Calculated properties

HSE12s predicts that Ti3SnO8 (No. 71) (remark: doubtful: the cell and its end members may not have kept one structure) has a SnO2–TiO2 mixing energy (P42/mnm endmembers as reference) of 26.09 meV atom⁻¹.
MS-B86bl gives TiSn3O8 (No. 71) a SnO2–TiO2 mixing energy (P42/mnm endmembers as reference) of 22.17 meV atom⁻¹.